First-principles data

Task: estimate the r2SCAN+rVV10 result for a two-dimensional structure of ordered In₀.₅Ga₀.₅Se [Cm] (N = 2 layers).
Answer: valence band maximum below the vacuum level 5.84 eV

Experiment gives Nb2O5 (phase not stated) an ionisation energy of 7.79 eV.
Task: estimate the GGA-PBE result for the (010) face of niobium oxide (Nb₂O₅) [Pmmn] (19.3 Å thick).
Answer: valence band maximum below the vacuum level 5.79 eV

Task: estimate the PW91 result for the (11-20) surface of Mg2AsI [R3m] (4.5 Å film).
Answer: valence band maximum below the vacuum level 5.28 eV

Task: estimate the revPBE+D3 result for the (010) face of ordered Ga₀.₅Al₀.₅N [Cm] (4.8 Å thick).
Answer: valence band maximum below the vacuum level 5.28 eV

Q: What does HSE06@PBE give for the (010) face of Ga₂S₂Se [Cc] (6.6 Å thick)?
A: The valence band maximum below the vacuum level is 6.52 eV.

Task: estimate the r²SCAN result for the (0001) surface of hexagonal diamond Sn [P63/mmc] (3.8 Å film, hydrogen-capped).
Answer: valence band maximum below the vacuum level 5.05 eV

Task: estimate the DFT-LDA result for a (11-20) film of GeTe (about 10 Å thick, with Pb for the outermost Ge).
Answer: valence band maximum below the vacuum level 4.36 eV

Task: estimate the GGA-PBE result for the (101̄0) face of Mg₂SnZn₃S₃Se₃ [P31m] (12.1 Å thick).
Answer: valence band maximum below the vacuum level 5.02 eV

Task: estimate the DFT-LDA result for the (112̄0) face of Sn₃SeTe₂ [P3̄m1] (8.9 Å thick).
Answer: valence band maximum below the vacuum level 4.85 eV

Q: What does LDA+SOC give for a two-dimensional structure of BiSbTe₃ [R3m] (1 layer thick)?
A: The valence band maximum below the vacuum level is 5.23 eV.

Task: estimate the PBE0@PBE result for the (100) face of InAl₂P₂As [Imm2] (8.0 Å thick).
Answer: valence band maximum below the vacuum level 6.23 eV

Q: What does DFT-LDA give for the (010) face of baddeleyite (ZrO₂) (5.2 Å thick)?
A: The valence band maximum below the vacuum level is 4.22 eV.